DFT results

## MgHgSi2P4 [I-4, #82]
r2SCAN results
energy separation between the two highest valence bands: 0.08 eV

## TaO2At [Cmcm, #63]
r²SCAN+rVV10 results
average partial charge on tantalum by Bader partitioning: 2.82 e
average partial charge on oxygen by Bader partitioning: -1.22 e
average partial charge on astatine by Bader partitioning: -0.37 e